compound & space group & system & theory & remark & result \\
\hline
Mn2Sb2O5 & P-3m1 & - & LDA & - & net spin moment 1.09 Bohr magnetons per atom \\
Al3Sn & Pm-3n & - & PBE & doubtful & DOS within ~0.2 eV of E$_F$ 0.588 states/eV per atom \\
GeSi$_3$O$_8$ & C2 & +2% biaxial (001) strain at constant perpendicular cell length & r²SCAN & - & mean nearest-neighbour (NN) spacing 1.626 angstrom; minimum first-shell distance around Ge 1.737 angstrom; longest Ge–X distance (X = first-shell neighbor) 1.740 angstrom \\
AlN & F-43m & +1% biaxial strain in the (111) plane & r²SCAN & - & ΔE vs. the undeformed cell 3.345 meV/atom; average in-plane stress (tensile positive) 5.058 GPa \\